Simulation summary

| formula | symmetry | system | functional | remark | result |
|---|---|---|---|---|---|
| aqueous germanium–hydrogen bond oxidation in the Ge(SiH3)(OH)2–H cluster model of SiGe with H2O2 as the oxidant | - | 3 further explicit waters, etchant at 1 mol/L, one-step oxidation | r2SCAN-D4/SMD//B3LYP-D4 | this method missed its lab check | G_rel of the reactant complex (RC) at 25 °C, with the infinitely separated reactants set to zero 10.8 kJ/mol; free energy barrier from the separated reactants at 25 °C for forming Ge–O and H–O bonds and breaking Ge–H and O–O bonds with transfer of 4 H 79.3 kJ/mol; product-complex free energy at 25 °C, referenced to the free reactants -369.1 kJ/mol |
| amorphous InGaZnO4 (cooled at 3 K/ps) | - | O atom (bonded to 1 Ga and 2 Zn at 1.82 to 1.90 Å), defect-free, quenched sample 2 | LAK on r2SCAN geometries | such values missed their lab check; a learned potential made the glass | ¹⁷O quadrupolar coupling constant C_Q 3.27 MHz |
| H-saturated Si(100)-2×1 (two H per dimer, one on each Si) | - | reaction Si-H* + TaCl5 → Si-TaCl4* + HCl (ligand exchange on a hydrogen-ended surface), 1.18 nm² cell | r2SCAN+rVV10 | not checked against measurements | transition-state energy above the adsorbed reactants 1.36 eV; saddle-point energy relative to the reactant asymptote 0.59 eV; E(TS) − E(adsorbed products) 0.20 eV; effective barrier with desorption included (largest climb from any state to a later one along the reaction path) 1.36 eV |
| Sc substituting for Al at the metastable form of the coincidence interface of Al3Sc(111) with N-terminated wurtzite AlN(000-1) | - | one antisite atom per 1.16 nm², matched at 4:13 surface cells, rotated by 13.9°, AlN strained by 3.2% and 3.2% | DFT-PBEsol | the same calculation in r2SCAN missed its lab check; an idealized interface, with no sites tried inside the AlN; the clean interface may be only metastable; the fracture surfaces are metastable; a lower, rearranged form isn't counted; the conductor would break within itself first; includes a transfer of charge that parted faces wouldn't have | work-of-separation change per antisite atom, Rice–Wang, AlN fracture surface (embrittling if negative) -3.37 eV |
| amorphous InZnO_x (In/Zn = 1/1) | - | O atom (bonded to 4 Zn; 3.24 Å from the defect) at interstitial H (charge +1; as a hydroxyl; nearest metals Zn at 2.3 Å, Zn at 2.5 Å, In at 2.6 Å, Zn at 2.9 Å and In at 2.9 Å) | DFT-r2SCAN | such values missed their lab check; a learned potential made the glass; the sign means little, as η is near 1 | ¹⁷O quadrupolar coupling constant C_Q 1.96 MHz; η (EFG) 0.93 |
| monoclinic HfO2 | - | rhodium substituting for hafnium (Rh_Hf), net spin 0 μB at charge -3 and 1 μB at charge -4, in a metastable form at charge -3 | DFT-r2SCAN | a lower electronic state was found; one charge is never the lowest (negative U); such barriers missed their lab check, and real ones can be far lower | classical electron-capture energy barrier from the crossing of the configuration-coordinate curves, initial charge -3 0.08 eV; Marcus electron-capture barrier, q = -3 0.07 eV |
| bare (0001)-oriented cobalt surface | - | ordered monolayer of the sulfonic acid C18H38O3S (R-SO3H → RSO3* + ½ H2, R = octadecyl) | BEEF-vdW on rev-vdW-DF2 geometries | this kind of calculation missed its lab check | surface coverage that minimizes the energy per molecule (out of 3.17, 3.81 and 4.76) 3.17 molecules/nm² |
| unsupported 8-cation-layer Hf0.5Zr0.5O2 (011) slab cleaved from the monoclinic P21/c phase | - | Hf and Zr in alternate planes, with 3 × (O replaced by NH) on each face per 38 Å² cell | LDA on r2SCAN+rVV10 geometries | not checked against measurements; sensitive to the arrangement of H | magnitude of the vacuum potential step across the slab 0.02 eV |
| W | Im-3m | free-standing 1.11 nm thick (100) film, 7 atomic layers | PBEsol on rescaled r2SCAN geometries | this method missed its lab check on elements' work functions; the relaxation wasn't fully converged | work function Φ 4.19 eV |
| Bi-substituted SiGe (F-43m, 1.56% Bi occupancy on the Ge site, 3.7×10²⁰ cm⁻³) | - | ordered alloy, periodic array of neutral dopants, at the undoped r2SCAN lattice, no spin-orbit coupling | TASK on r2SCAN geometries | the same calculation in HSE06 missed its lab check | calculated doped-minus-undoped band gap difference using the host-like band edges -0.050 eV |
| Ru (0001), bare | - | reaction Ta(NMe2)5 → Ta(NMe2)4* + NMe2* (Ta(NMe2)5 = pentakis(dimethylamido)tantalum) at a full inhibitor layer of bis(dimethylamino)dimethylsilane (bound by SiMe2(NMe2)2 → SiC6H17N2* + ½ H2; 1.9 per nm²), less one molecule per cell,, 1.57 nm² cell, gas at 10 Pa | transition-state theory on optB88-vdW//r2SCAN+rVV10 | not checked against measurements; an unconfirmed saddle; the inhibitors move aside, over an unknown barrier; with estimated vibrations | lg(k/s⁻¹) for the reaction starting from the adsorbed state, 250 °C -3.5 |
| O vacancy with added N near the interface of orthorhombic Hf0.5Zr0.5O2(100) on amorphous SiO2 | - | 0.7 Å into the orthorhombic Hf0.5Zr0.5O2 from interface 1 | DFT-HSE06 | one site in one model; includes a wider rearrangement of the stack; not checked against measurements | passivation reaction energy (negative if exothermic) exchanging atoms with N2 molecules (Fermi level at mid-gap of orthorhombic Hf0.5Zr0.5O2) 2.55 eV; passivation reaction energy (negative if exothermic) from NH3, releasing 3/2 H2 (Fermi level at mid-gap of orthorhombic Hf0.5Zr0.5O2) 3.66 eV |
| amorphous Si3N4 with 4.3×10¹⁴ cm⁻² NH2 and 4.3×10¹⁴ cm⁻² NH | - | reaction N-[C3H7Cl2Si]* + MoO2Cl2 → N-MoOCl2(O[C3H7Cl2Si])* at a full inhibitor layer of trichloro(propyl)silane (bound by Si(nPr)Cl3 + H* → SiC3H7Cl2* + HCl; 2.6 per nm²), less one molecule per cell,, 1.16 nm² cell, gas at 10 Pa | transition-state theory on rev-vdW-DF2//r2SCAN+rVV10 | not checked against measurements; an unconfirmed saddle; its edge-sharing tetrahedra may be unusually reactive; one patch of a glass that a learned potential made; the product can fall back, so it assumes a further step that takes 1 s; the slab has a lower form; with estimated vibrations | log10 of the net turnover frequency in s⁻¹ at 250 °C, neglecting competing reactions -15.8; log10 of the net turnover frequency in s⁻¹ at 400 °C, neglecting competing reactions -12.4; log10 of the net turnover frequency in s⁻¹ at 550 °C, neglecting competing reactions -12.0 |
| adlayer of MeCp on Al/Sc-terminated Al3Sc(111) | - | 1.16 nm² cell | rev-vdW-DF2 | not checked against measurements; a forced packing, past saturation | adsorbate formation energy averaged over the layer, 4.3 nm⁻², with chemical potentials set by CH4(g) and H2(g) 6.02 eV |
| 4H-SiC | - | iron substituting for silicon (Fe_Si), 4H polytype, charge +2, spin 1, on the hexagonal site of Si, about C3v symmetry, nucleus: Si with 4 C at 1.87 to 1.92 Å, 3.11 Å from the atom with the most spin, mean of 9 alike | DD-PBE0 on HSE06 geometries | may be spin-contaminated | local spin population from Voronoi analysis 0.012 electrons |
| decomposition of surface-bound CCHCHC to 2 surface-bound CHC fragments on nitrogen/titanium-terminated TiN(100) | - | - | optB88-vdW//rev-vdW-DF2 | the same calculation in rev-vdW-DF2 missed its lab check; a much lower path may exist | activation energy (Ea) relative to the adsorbed reactant state 1.74 eV |
| gas-phase DEA channel Ni(OH)2 + e⁻ → Ni(OH)⁻ + OH | - | - | r2SCAN-D4//ωB97X-D3(BJ) | not checked against measurements; a ground state's spin is unsure | 0 K thermochemical threshold energy 3.05 eV |
| Hf0.5Zr0.5O2 in the tetragonal P42/nmc phase with 6.25% germanium substitution on the cation sublattice | - | clamped to the polar phase's (001) plane at -1% biaxial strain, in its own lowest orientation, one quasi-random Hf15Zr15Ge2O64 cell | r2SCAN+rVV10 | - | mean Born dynamical charge of Ge 3.95 e; mean Born dynamical charge of Hf 5.28 e; mean Born dynamical charge of Zr 5.37 e; mean Born dynamical charge of O -2.62 e |
| bare (111)-oriented copper surface | - | surface Cu atom (bonded to 9 Cu, and to F of the adsorbate; 0.1 Å above the adsorbate-free surface's top heavy atom; one of 2 alike) beside intact adsorbed HfF4, coverage 1.14 per nm² | PBEsol ΔSCF on r2SCAN+rVV10 geometries | its lab check passed, but had no case like this | binding energy of the Cu 2p3/2 photoemission line (zero at the Fermi level, calibrated using one measured line) 932.39 eV; Cu 2p3/2 core-level shift with respect to the substrate line -0.42 eV |
| gas-phase reaction TiF3 → TiF2 + F | - | - | a collision-limit estimate on ωB97M-V//PBE0-D3(BJ) | not checked against measurements | upper limit of log10 k∞ (k∞ in s⁻¹) at 200 °C -50.1; upper limit of log10 k∞ (k∞ in s⁻¹) at 300 °C -38.4; upper limit of log10 k∞ (k∞ in s⁻¹) at 400 °C -30.2 |
| splitting of chemisorbed SiH2OH into adsorbed SiHOH and a hydrogen adatom on Si-terminated Mo3Si(110) | - | - | optB88-vdW//rev-vdW-DF2 | not checked against measurements | ΔrE for separately adsorbed species 0.11 eV |
| bare Mo(110) | - | reaction MoOF4 → MoOF3* + F* at a full inhibitor layer of aniline (bound by aniline → C6H6N* + ½ H2; 2.6 per nm²), 1.54 nm² cell, gas at 10 Pa | transition-state theory on optB88-vdW//r2SCAN+rVV10 | not checked against measurements; each molecule is taken to wait as the bound ion; the inhibitors move aside, over an unknown barrier; the top may be a constrained point on the way into the layer; with estimated vibrations | log kb (base 10, backward reaction, s⁻¹) at 400 °C 5.1 |
| the gas-phase dissociative ionization e⁻ + SiCl2(OH2) → SiCl2 + H2O⁺ + 2 e⁻ | - | - | r2SCAN-D4//ωB97X-D3(BJ) | not checked against measurements | 0 K thermochemical threshold energy 12.85 eV |
| Na adatom on a freestanding h-BN monolayer | - | - | dielectric-dependent range-separated hybrid r2SCAN | such values missed their lab check | donor level (+/0) above Ev 4.04 eV; ε(+1/0) vs. vacuum -3.81 eV |
| a-SiO2 with an OH site density of 4.1 sites/nm² | - | bis(cyclopentadienyl)ruthenium adsorbed on a full inhibitor layer of bis(dimethylamino)dimethylsilane (bound by SiMe2(NMe2)2 + H* → SiC4H12N* + C2H7N; 2.1 per nm²), 1.45 nm² cell | ωB97M-V//r2SCAN+rVV10 | not checked against measurements; one patch of a glass that a learned potential made; the slab has a lower form | molecular adsorption energy (negative if bound) -0.82 eV |
| the gas-phase reaction CH3NHCCH → CH3NCCH + H | - | - | PBE0-D3(BJ) | not checked against measurements | enthalpy of reaction at 298 K 329.2 kJ/mol; reaction entropy ΔS at T = 298 K and p = 1 bar 116 J/(mol K) |
| wurtzite GaN | P63mc | Fe on Ga's site, charge 0, spin 5/2, about C3v symmetry, nucleus: Ga with 4 N at 1.95 to 1.96 Å, 5.19 Å from the atom with the most spin | PBEsol on HSE06 geometries | the isotropic part lacks core polarization | Fermi contact term for ⁶⁹Ga -0.94 MHz; anisotropic part (A∥ − a_iso)/2 of the ⁶⁹Ga hyperfine interaction 0.14 MHz |
| gaseous Ti(allyl)Cl3⁺ | - | doublet, rearranged, cation of: (allyl)trichlorotitanium | ωB97X-D3(BJ) | - | stockholder (Hirshfeld) charge on Ti 0.48 e; least positive Hirshfeld partial charge among the chlorine atoms -0.08 e; maximum Hirshfeld partial charge among the Cl atoms 0.19 e; net Hirshfeld spin population at the Ti site 0.91; minimum stockholder (Hirshfeld) spin population at an individual Cl atom 0.00; highest Hirshfeld spin population among the chlorine atoms 0.02 |
| the aqueous cleavage of the Ge-O bond of Ge(OH)3-OSiH3 (a cluster model of SiGe's oxide) by NH3 | - | 3 further explicit waters, etchant at 1 mol/L, associative path | ωB97M-V/SMD//B3LYP-D4 | this method missed its lab check; the change with temperature is unreliable | Δ‡G at 80 °C (greatest increase from the reactants or any preceding local minimum) 79.9 kJ/mol; log10(k_Eyring/s⁻¹) per bond at 80 °C with 1 mol/L etchant 1.1 |
| elementary step SiSiSi* + * → Si2* + Si* on Rh(111) | - | - | RPBE//rev-vdW-DF2 | not checked against measurements; an adsorbate's atoms are at most weakly bonded to each other | ΔrE for separately adsorbed species -0.06 eV |
| an isolated pair of neutral P and Ni atoms | - | lowest electronic state found, relative to the separate atoms | scalar-relativistic PBE0 | not checked against measurements | interaction energy at a separation of 0.5 Å 811.2 eV; interaction energy at a separation of 0.6 Å 468.8 eV; interaction energy at a separation of 0.7 Å 270.1 eV; interaction energy at a separation of 0.8 Å 152.2 eV; interaction energy at a separation of 0.9 Å 87.74 eV; interaction energy at a separation of 1 Å 52.03 eV |
| second transition state in the aqueous cleavage of the Si-Si bond of Si(SiH3)(PH2)(OH)-SiH3 (a cluster model of silicon with phosphorus) by HF2⁻ | - | 3 further explicit waters, etchant at 1 mol/L, associative path; at this point: Si-Si breaks and 3 H transfers | B3LYP-D4/C-PCM | - | silicon–silicon separation along the bond to the leaving group 3.571 angstrom; imaginary frequency (absolute value) 72 cm⁻¹ |